First-principles data

Compound & Case & Functional & Remark & Size of the quadrupole coupling C_Q of ²H (mean over the 6 sites where its O is bonded to 2 In and 1 Ga) [MHz] & Size of the quadrupole coupling C_Q of ²H (mean over the 4 sites where its O is bonded to 2 In and 1 Zn) [MHz] & Size of the quadrupole coupling C_Q of ²H (mean over the 3 sites where its O is bonded to 3 In) [MHz] & Size of the quadrupole coupling C_Q of ²H (mean over the 8 sites where its O is bonded to 1 In and 1 Ga) [MHz] & Size of the quadrupole coupling C_Q of ²H (mean over the 8 sites where its O is bonded to 1 In, 1 Ga and 1 Zn) [MHz] & Size of the quadrupole coupling C_Q of ²H (mean over the 4 sites where its O is bonded to 1 In and 1 Zn) [MHz] \\
\hline
InGaZnO$_4$ in the amorphous phase & hydroxyl's H at interstitial H (charge +1) & r²SCAN & such values missed their lab check, which had only other elements; a learned potential made the glass; some sites aren't minima in HSE06; some sites include a lasting rearrangement of the glass & 0.253 & 0.212 & 0.263 & 0.192 & 0.249 & 0.258 \\